First-principles data

| Formula | Symmetry | System | Functional | Remark | Result |
|---|---|---|---|---|---|
| gas-phase reaction TiCpBr3 → TiCpBr2 + Br | - | - | a collision-limit estimate on PBE0-D3(BJ) | not checked against measurements | log10 of an upper bound on the high-pressure rate constant in s⁻¹ (200 °C) -14.0; log10 of an upper bound on the high-pressure rate constant in s⁻¹ (300 °C) -8.7; log10 of an upper bound on the high-pressure rate constant in s⁻¹ (400 °C) -4.9 |
| amorphous In-Zn oxide (In:Zn = 1:2) | - | O atom (neighbours Zn at 1.92 Å (which has 4 O), In at 2.20 Å (6 O), In at 2.28 Å (6 O), In at 2.31 Å (6 O); H at 2.24 Å; 2.24 Å from the defect) at interstitial H (charge 0; as H on metal; nearest metals Zn at 1.7 Å, Zn at 1.8 Å, In at 2.3 Å, In at 2.7 Å and Zn at 3.5 Å) | r2SCAN | a learned potential made the glass; this form is never the stable one in HSE06 | isotropic ¹⁷O hyperfine coupling -43.5 MHz; principal ¹⁷O hyperfine value (smallest in size) -21.1 MHz; principal ¹⁷O hyperfine value (middle in size) -21.2 MHz; principal ¹⁷O hyperfine value (largest in size) -88.2 MHz |
| an O vacancy holding one H in amorphous In-Ga oxide (In:Ga = 3:1) | - | mean over sites | DD-PBE0 + transition-state theory with r²SCAN prefactors | a learned potential made the glass; not checked against measurements; in r2SCAN it would probably ionise first at some sites | log10 of the lowest-barrier hop's rate per second (charge +1, from H on metal to a hydroxyl, at 100 °C) -2.0; log10 of the lowest-barrier hop's rate per second (charge +1, from H on metal to a hydroxyl, at 250 °C) 2.3; log10 of the lowest-barrier hop's rate per second (charge +1, from H on metal to a hydroxyl, at 400 °C) 4.8 |
| c-In2O3 | - | fluorine at the oxygen position (F_O), each chemical potential set to the energy per atom of the pure element | rev-vdW-DF2 with HSE06 band edges | not checked against measurements | formation energy with Fermi level in mid gap -2.13 eV; most stable charge with Fermi level in mid gap 1 e |
| reduced-density amorphous SiO2 | - | one He atom, min.-energy site, 1 cell, d(center–nearest atom) = 3.17 Å in pristine glass, min. contact d(He···O) = 3.17 Å | PBE0-D3(BJ) on r²SCAN+rVV10 geometries | not checked against measurements; the glass is a bond-switching model | solution energy (from the free gas, negative if bound) -0.05 eV |
| OH-covered a-InGaZnO4 with 6.9 OH nm⁻² | - | reaction O-H* + O-SiH3* → (O)2SiH2* + H2 (later ligand exchange; following O-H* + SiH3(NiPr2) → O-SiH3* + HNiPr2; the grafted Si is bonded to one O of the surface), in-plane supercell area 1.16 nm² | r²SCAN+rVV10 | this method missed its lab check on barriers; a higher saddle may lie on the way; may be largely strain; one patch of a glass that a learned potential made | activation barrier 1.13 eV; reverse barrier (from the adsorbed products) 1.96 eV |
| WN | Pm-3m | fluorine in an interstitial position (F_i), host N forced off its site and replaced there by F, exposed to 1 bar F2 gas, compound formation suppressed | r²SCAN+rVV10 on rescaled r²SCAN geometries | not checked against measurements; the lowest interstitial has a host atom off its site, which may take a high barrier to reach; in the undisturbed crystal it would dissolve less, bind to vacancies much more strongly and perhaps move faster; beyond the dilute limit, so only a formal value | log10 of the solubility in F atoms per host atom (100 °C) 12.6; log10 of the solubility in F atoms per host atom (400 °C) 5.2; log10 of the solubility in F atoms per host atom (800 °C) 1.9 |
| gas-phase dissociation GeH2MeCl → GeH2Cl + CH3 | - | - | CCSD(T)//ωB97X-D3(BJ) | not checked against measurements | bond dissociation energy at 0 K 3.41 eV |
| aqueous cleavage of the Si-F bond of Si(OSiH3)3-F (a cluster model of fluorinated SiO2) by H3PO4 | - | with 3 extra explicit water molecules and 1 M etchant, via an associative route | r²SCAN-D4/SMD//B3LYP-D4 | this method missed its lab check | Gibbs energy of the reactant complex relative to the separated reactants (25 °C) 27.7 kJ/mol; Gibbs energy of the intermediate relative to the separated reactants (adduct, 25 °C) 40.6 kJ/mol; Gibbs energy of the second transition state relative to the separated reactants (Si-F breaks and H transfer, 25 °C) 63.3 kJ/mol; Gibbs energy of the product complex relative to the separated reactants (25 °C) 33.5 kJ/mol |
| a bilayer of α-In2Se3-type In2S3 (fourfold side up) on α-In2Se3-type In2S3 (fourfold side down) in AbBcA AbCcA stacking | - | sites lettered from the bottom, anions in capitals | optB86b-vdW | not checked against measurements; sensitive to the choice of valence shells | energy relative to AbBcA BcAaB stacking 103.37 meV per unit cell; interlayer spacing between the facing atomic planes 3.683 Å |
| bare Mo(110) slab | - | reaction Hf(NMe2)4 → C8H23HfN4* + H* (by C-H scission; Hf(NMe2)4 = tetrakis(dimethylamido)hafnium) at a full inhibitor layer of trimethoxy(propyl)silane (bound by Si(nPr)(OMe)3 → SiC5H13O2* + CH2O* + ½ H2; 2.0 per nm²), less one molecule per cell,, 1.54 nm² surface unit cell, gas-phase pressure of 10 Pa | transition-state theory on r²SCAN+rVV10 | not checked against measurements; assumes that the H is carried off; with estimated vibrations | log10 of the net rate per site in s⁻¹, ignoring competing reactions (150 °C) 3.0; log10 of the net rate per site in s⁻¹, ignoring competing reactions (250 °C) 1.2; log10 of the net rate per site in s⁻¹, ignoring competing reactions (350 °C) 0.1 |
| C | Fd-3m | fluorine on a lattice site (F_C), charge -1, spin 1, about C3v symmetry, nucleus: C with 4 C at 1.52 to 1.55 Å, 2.33 Å from the atom with the most spin, mean of 3 alike | PBEsol on HSE06 geometries | - | isotropic ¹³C hyperfine coupling a 18.8 MHz; axial ¹³C hyperfine coupling b (A∥ = a + 2b) 1.84 MHz; net spin on the atom (in its Voronoi cell) 0.032 electrons |